crystal  space group  functional  bulk modulus [GPa]
Li2MgTiS4  I-4, tetragonal  PET-MAD-S 1.6 (machine-learned potential)  40